amorphous In-Ga-O with In:Ga = 1:5, Ga atom (bonded to 4 O; 2.88 Å from the defect) at interstitial H (charge +1; as a hydroxyl; nearest metals Ga at 2.4 Å, Ga at 2.6 Å, Ga at 2.9 Å, Ga at 2.9 Å and In at 3.1 Å) / LAK on r2SCAN geometries (remark: such values missed their lab check; a learned potential made the glass; includes a lasting rearrangement of the glass) / C_Q (e²qQ/h) of ⁷¹Ga: 22.0 MHz
amorphous Ga-Zn-O with Ga:Zn = 5:1, Ga atom (bonded to 4 O; 3.59 Å from the defect) at interstitial H (charge -1; as H on metal; nearest metals Zn at 1.7 Å, Ga at 1.7 Å, Zn at 2.5 Å, Ga at 2.9 Å and Ga at 3.1 Å) / r2SCAN meta-GGA (remark: such values missed their lab check; a learned potential made the glass; usually not the lowest form at this charge) / C_Q (e²qQ/h) of ⁷¹Ga: 19.6 MHz / electric field gradient asymmetry parameter: 0.63